Calculated properties

HfS$_2$ (hafnium disulfide) [Fd$\bar{3}$m]
functional: r2SCAN+D4
ΔH$_f$: -1.81 eV per atom

Ti$_3$MnO$_8$ [P2]
functional: r2SCAN+U
bulk elastic modulus: 231 GPa